First-principles data

At the LAK on r2SCAN geometries level, a Ga atom (bonded to 4 O; 3.30 Å from the defect) at an O vacancy (charge +2; the missing O was bonded to 1 In, 1 Ga and 1 Zn; nearest metals Zn at 2.3 Å, In at 3.3 Å, Ga at 3.3 Å and In at 3.6 Å) in amorphous InGaZnO4 of low density (4.75 g/cm³) (remark: such values missed their lab check; a learned potential made the glass; the sign means little, as η is near 1) shows a nuclear quadrupole coupling constant C_Q of ⁷¹Ga of 33.4 MHz.